{"formula": "C2H24Co2N22O8", "sg": "P-1", "xc": "r2SCAN+rVV10", "hole mass along an axis tilted 17° from [10−1] [mₑ]": 3.4, "hole mass along an axis tilted 4° from [101] [mₑ]": 10}
{"formula": "CaMnF4", "sg": "I4/mcm", "xc": "r2SCAN+U", "hole effective mass in the ab plane [mₑ]": 33, "hole effective mass along c [mₑ]": 6.7}
{"formula": "K3LaSe6Y2", "sg": "C2/m", "xc": "r2SCAN+rVV10", "m_h* (∥ a) [mₑ]": 0.62, "hole effective mass along the b axis [mₑ]": 0.62, "out-of-plane hole effective mass (⊥ ab) [mₑ]": 3.1}
{"formula": "ordered Cd0.2Zn0.8Se0.8S0.2", "sg": "Imm2", "xc": "r2SCAN meta-GGA", "m_h* (∥ a) [mₑ]": 0.51, "hole effective mass along c [mₑ]": 0.72, "hole effective mass along the b axis [mₑ]": 1.1}
{"formula": "Cr2WF8", "sg": "P-1", "xc": "r2SCAN+U", "m* of holes at 18° from the c-axis [mₑ]": 7.3, "hole mass 18° off the (010) normal [mₑ]": 21}
{"formula": "C2H6ClNO4S2", "sg": "P21/c", "xc": "r2SCAN+rVV10", "hole mass along an axis tilted 3° from [10−1] [mₑ]": 18, "hole effective mass along the b axis [mₑ]": 36}
{"formula": "Rb2(C6HO4Cl2)2(C6H2O4Cl2)·6H2O", "sg": "P-1", "xc": "r2SCAN+rVV10", "hole eff. mass (19° from ab-plane normal) [mₑ]": 1.7, "hole mass along an axis tilted 19° from [110] [mₑ]": 4.6}
{"formula": "BeF6InRb", "sg": "P21/m", "xc": "r2SCAN meta-GGA", "hole effective mass along the b axis [mₑ]": 7.6, "m* of holes at 8° from the c-axis [mₑ]": 16, "hole effective mass at 8° from the normal to the bc plane [mₑ]": 47}
{"formula": "Mn3O16Te2Ti3", "sg": "Cm", "xc": "r2SCAN+U", "hole effective mass along the b axis [mₑ]": 3.4, "m_h* (∥ a) [mₑ]": 4.5}
{"formula": "MgZn2O3", "sg": "Imm2", "xc": "r2SCAN meta-GGA", "m_h* (∥ a) [mₑ]": 0.69, "hole effective mass along c [mₑ]": 2.7, "hole effective mass along the b axis [mₑ]": 10}
{"formula": "Pb2S6TaTl3", "sg": "C2/m", "xc": "r2SCAN+rVV10", "hole mass along an axis tilted 10° from [101] [mₑ]": 0.24, "hole effective mass along the b axis [mₑ]": 0.37, "hole mass along an axis tilted 13° from [10−1] [mₑ]": 0.51}
{"formula": "RbHoMgBr6", "sg": "P-31c", "xc": "r2SCAN+rVV10", "hole effective mass in the ab plane [mₑ]": 3.5, "hole effective mass along c [mₑ]": 9.5}